At the LAK on r²SCAN geometries level, an O atom (bonded to 1 In and 2 Ga; 3.34 Å from the defect) at interstitial H (charge +1; as a hydroxyl; nearest metals Ga at 2.5 Å, Ga at 2.6 Å, Zn at 2.6 Å, In at 2.7 Å and Ga at 2.9 Å) in underdense amorphous InGaZnO4 of density 5.24 g/cm³ (remark: such values missed their lab check; a learned potential made the glass) shows an oxygen-17 quadrupolar coupling C_Q of 4.06 MHz.